single Cu atom on S-deficient freestanding monolayer 1H-MoS₂, one S atom removed from the top surface by rev-vdW-DF2 on r2SCAN+rVV10 geometries (remark: not checked against measurements) → barrier to pass through the sheet from where it lands (from above) 4.99 eV, barrier to pass through the sheet from where it lands (from below) 3.89 eV
single Na atom on suspended single-layer GaSe with one V_Se in the top face by rev-vdW-DF2 on r2SCAN+rVV10 geometries (remark: not checked against measurements) → barrier to pass through the sheet from where it lands (from above) 2.76 eV, barrier to pass through the sheet from where it lands (from below) 2.87 eV
one Mn atom on free-standing monolayer 1H-MoSe2 with two Se vacancies, one in each face and as close as they can be by HSE06+rVV10 on r2SCAN+rVV10 geometries (remark: not checked against measurements; the top is a crossing of two electronic states; assumes that the spin changes freely) → barrier to pass through the sheet from where it lands 2.38 eV
Ni single atom on free-standing 1L 1H-MoS₂ with an opposite-face S divacancy at minimum separation, at 2% biaxial tensile strain by rev-vdW-DF2 on r2SCAN+rVV10 geometries (remark: not checked against measurements; the top is a crossing of two electronic states) → barrier to pass through the sheet from where it lands 1.26 eV
single Ga atom on defective monolayer h-BN (free-standing, single B vacancy) by HSE06+rVV10 on r2SCAN+rVV10 geometries (remark: not checked against measurements; leaving the opening costs more) → barrier to pass through the sheet from where it lands 0.38 eV
one Ir atom on suspended single-layer 1H-MoS₂ with a vacancy cluster of one Mo plus three nearest-neighbour S atoms, cut from the top face by RPBE on r2SCAN+rVV10 geometries (remark: not checked against measurements; the top is a crossing of two electronic states; leaving the opening costs more) → barrier to pass through the sheet from where it lands (from above) 0.00 eV, barrier to pass through the sheet from where it lands (from below) 0.05 eV
lone Mn atom on a substrate-free pristine 1H-NbS₂ single layer by RPBE on rev-vdW-DF2 geometries (remark: not checked against measurements; assumes that the spin changes freely) → barrier to pass through the sheet from where it lands 3.25 eV
isolated Fe atom on substrate-free 1H-WSe₂ single layer with a same-side Se vacancy pair on nearest-neighbour sites of the upper face by RPBE on r2SCAN+rVV10 geometries (remark: not checked against measurements) → barrier to pass through the sheet from where it lands (from above) 2.68 eV, barrier to pass through the sheet from where it lands (from below) 0.31 eV
single Cd atom on freestanding monolayer 1H-MoSe₂ with a V_Mo defect by r2SCAN+rVV10 (remark: not checked against measurements; the atom falls into the opening, which then holds it; a hop in from further out wasn't calculated; leaving the opening costs more) → barrier to pass through the sheet from where it lands 0.00 eV
Ta single atom + V_S(top) + V_S(bottom), same column, in free-standing 1H-WS₂ monolayer by rev-vdW-DF2 on r2SCAN+rVV10 geometries (remark: not checked against measurements) → barrier to pass through the sheet from where it lands 4.24 eV
single Mo atom on suspended single-layer 1T-HfSe₂ with one V_Se in the top face by HSE06+rVV10 on r2SCAN+rVV10 geometries (remark: not checked against measurements) → barrier to pass through the sheet from where it lands (from above) 1.66 eV, barrier to pass through the sheet from where it lands (from below) 1.91 eV
one Sn atom on free-standing monolayer h-BN with a 21.8° tilt boundary of pentagons and heptagons, with N-N bonds by r2SCAN+rVV10 (remark: not checked against measurements) → barrier to pass through the sheet from where it lands (from above) 4.04 eV, barrier to pass through the sheet from where it lands (from below) 4.04 eV
one Pb atom on free-standing pristine monolayer InSe by r2SCAN+rVV10 (remark: not checked against measurements) → barrier to pass through the sheet from where it lands 1.68 eV
one Ca adatom on free-standing graphene with a H-saturated four-atom hole (one C and its three neighbours removed), one H per each of 6 edge atoms by rev-vdW-DF2 on r2SCAN+rVV10 geometries (remark: not checked against measurements; leaving the opening costs more) → barrier to pass through the sheet from where it lands 0.50 eV
Mn adatom on freestanding perfect graphene, biaxially stretched by 6% by rev-vdW-DF2 on r2SCAN+rVV10 geometries (remark: not checked against measurements; assumes that the spin changes freely) → barrier to pass through the sheet from where it lands 2.49 eV
one Au atom on free-standing pristine monolayer 1T-HfS2 by rev-vdW-DF2 on r2SCAN+rVV10 geometries (remark: not checked against measurements) → barrier to pass through the sheet from where it lands 2.34 eV
single Rh atom on freestanding monolayer 1H-WS₂ with a V_W defect by RPBE on r2SCAN+rVV10 geometries (remark: not checked against measurements; a trap on the path costs more to leave; leaving the opening costs more) → barrier to pass through the sheet from where it lands 0.07 eV
one Mo atom adsorbed on 2% biaxially tensile-strained free-standing pristine monolayer 1H-MoS₂ by r2SCAN+rVV10 (remark: not checked against measurements; a trap on the path costs more to leave; assumes that the spin changes freely) → barrier to pass through the sheet from where it lands 1.16 eV
lone Sc atom on a substrate-free pristine 1H-WS₂ single layer by r2SCAN+rVV10 (remark: not checked against measurements; assumes that the spin changes freely) → barrier to pass through the sheet from where it lands 3.88 eV
one Ni atom on free-standing monolayer h-BN with a six-atom hole (one ring) whose 6 rim atoms each carry one H by r2SCAN+rVV10 (remark: not checked against measurements; the atom pulls one of the sheet's from its place; leaving the opening costs more) → barrier to pass through the sheet from where it lands 0.65 eV
one Rh adatom on free-standing monolayer 1H-MoS₂ with a 21.8° pentagon-heptagon tilt boundary containing S-S bonds by r2SCAN+rVV10 (remark: not checked against measurements; a trap on the path costs more to leave; assumes that the spin changes freely; leaving the opening costs more) → barrier to pass through the sheet from where it lands 0.76 eV
one Ti atom on free-standing monolayer GaS with one S vacancy in the upper face by HSE06+rVV10 on r2SCAN+rVV10 geometries (remark: not checked against measurements; a trap on the path costs more to leave; from below, a trap on the path costs more to leave; leaving the opening costs more) → barrier to pass through the sheet from where it lands (from above) 1.31 eV, barrier to pass through the sheet from where it lands (from below) 0.38 eV
V adatom on a free-standing InSe monolayer containing a single top-layer Se vacancy by HSE06+rVV10 on r2SCAN+rVV10 geometries (remark: not checked against measurements; a trap on the path costs more to leave; from below, a trap on the path costs more to leave; leaving the opening costs more) → barrier to pass through the sheet from where it lands (from above) 0.76 eV, barrier to pass through the sheet from where it lands (from below) 0.37 eV
one Cu atom on suspended single-layer 1H-MoSe₂ with a vacancy cluster of one Mo plus three nearest-neighbour Se atoms, cut from the top face by RPBE on r2SCAN+rVV10 geometries (remark: not checked against measurements; leaving the opening costs more) → barrier to pass through the sheet from where it lands (from above) 0.05 eV, barrier to pass through the sheet from where it lands (from below) 0.00 eV
V adatom on a free-standing 1T-PtSe₂ monolayer containing a single top-layer Se vacancy by RPBE on r2SCAN+rVV10 geometries (remark: not checked against measurements) → barrier to pass through the sheet from where it lands (from above) 2.27 eV, barrier to pass through the sheet from where it lands (from below) 0.01 eV
one Fe atom on free-standing monolayer 1H-MoS2 with a 21.8° tilt boundary of pentagons and heptagons, with S-S bonds by rev-vdW-DF2 on r2SCAN+rVV10 geometries (remark: not checked against measurements; a trap on the path costs more to leave; leaving the opening costs more; this method shows no barrier at that structure) → barrier to pass through the sheet from where it lands -0.01 eV
single Mg atom on suspended single-layer GaSe with one V_Se in the top face by HSE06+rVV10 on r2SCAN+rVV10 geometries (remark: not checked against measurements; a trap on the path costs more to leave; from below, a trap on the path costs more to leave; leaving the opening costs more) → barrier to pass through the sheet from where it lands (from above) 0.72 eV, barrier to pass through the sheet from where it lands (from below) 0.47 eV
single Mg atom on free-standing ML 1T-HfS₂ with a top-bottom S vacancy pair at the shortest possible separation by rev-vdW-DF2 on r2SCAN+rVV10 geometries (remark: not checked against measurements) → barrier to pass through the sheet from where it lands 1.73 eV
one Mg atom on free-standing monolayer 1H-MoSe2 with two neighbouring empty Se columns by r2SCAN+rVV10 (remark: not checked against measurements; assumes that the spin changes freely; leaving the opening costs more) → barrier to pass through the sheet from where it lands 0.54 eV, barrier to pass through the sheet from its deepest site 0.65 eV
Ag adatom on freestanding perfect graphene, biaxially stretched by 2% by HSE06+rVV10 on r2SCAN+rVV10 geometries (remark: not checked against measurements) → barrier to pass through the sheet from where it lands 11.59 eV
single Ca atom on defective monolayer h-BN (free-standing, single B vacancy) by RPBE on r2SCAN+rVV10 geometries (remark: not checked against measurements; leaving the opening costs more) → barrier to pass through the sheet from where it lands 3.16 eV
lone Nb atom on a substrate-free pristine InSe single layer by HSE06+rVV10 on r2SCAN+rVV10 geometries (remark: not checked against measurements; a trap on the path costs more to leave; the highest hop lies on one face, not in the crossing) → barrier to pass through the sheet from where it lands 0.10 eV